First-principles data

Compound	System	Functional	Remark	Result
F_O defect in amorphous InGaZnO4	O position, pre-defect bond distances (Å): 1.85 (Ga), 2.05 (Zn), 2.16 (In), 2.55 (In)	HSE06 (relaxed in HSE06)	a learned potential made the glass; not checked against measurements; one site in one model	energy of the oxygen vacancy filling reaction with half a molecule of F2 (defect charge 0 unfilled and +1 filled, Fermi level at the conduction band minimum, negative if favoured) -4.63 eV; energy of the oxygen vacancy filling reaction with half a molecule of F2 (defect charge +2 unfilled and +1 filled, Fermi level at the conduction band minimum, negative if favoured) -4.67 eV
(2×1) Si(100) with one fluorine atom chemisorbed on each atom of the surface dimers	etch step (*Si)2(*SiF)SnF + HF(g) → (*Si)(*SiF)SnF2 + *SiH (HF breaking the Sn-Si back bond; Sn in place of the reacting Si atom), cell area 1.18 nm²	rev-vdW-DF2//r²SCAN+rVV10	not checked against measurements	adsorption energy of the pre-reaction complex (negative if exothermic) -0.60 eV; E(product) − E(separated reactants) 0.10 eV